DFT results

In2NP (space group P3m1), (11-20) surface, 3.9 Å film by DFT (PBE) => CBM depth below vacuum 3.8 eV
C$_{2}$NbSi (space group No. 186), (10$\bar{1}$0) face, 5.5 Å thick by DFT (PBEsol) => CBM depth below vacuum 5.0 eV
S$_{4}$SnZr, (110) slab, ~8 Å thick ({100} of the parent cubic lattice) by r2SCAN meta-GGA => CBM depth below vacuum 5.2 eV
rutile-type silicon dioxide, (001) face, 5.4 Å thick by HSE06@PBE => CBM depth below vacuum 3.2 eV [lab value: SiO2 (amorphous): electron affinity = 0.9 eV (300 K, approximate)]
β-SnF2 (space group P212121), (001) surface, 8.2 Å film by DFT (PBEsol) => CBM depth below vacuum 2.2 eV
Al$_{3}$As$_{2}$Ga$_{2}$Sb$_{3}$ (space group No. 8), (010) face, 4.3 Å thick by DFT (PBE) => CBM depth below vacuum 3.7 eV
SSeW (space group No. 164), two-dimensional crystal, thickness of 2 layers by HSEsol => CBM depth below vacuum 3.4 eV
GaInPSb (space group No. 160), (11$\bar{2}$0) face, 8.6 Å thick by DFT (PBE) => CBM depth below vacuum 3.9 eV